DFT results

* NiF2 (110), top Ni atom (originally bonded to 5 F) carrying 2 NH3, 1.20 nm² cell: r2SCAN+rVV10 net Bader charge on the Ni atom 1.37 e, Σq_Bader over the ligands 0.28 e, outward displacement of the Ni atom 0.99 Å, d_min(Ni–surface) 2.04 Å, residual coordination number of the Ni atom to the surface 4
* sphalerite (zinc sulphide), interstitial nickel: r2SCAN meta-GGA Bader charge of the Ni atom in charge state +2 0.77 e, Bader charge of the Ni atom in charge state +1 0.44 e, Bader charge of the Ni atom in charge state 0 0.15 e
* MgZnO2 (Pmc21), Ni on Zn's site, an ordered alloy: r2SCAN meta-GGA Bader charge of the Ni atom in charge state +1 1.47 e, Bader charge of the Ni atom in charge state 0 1.22 e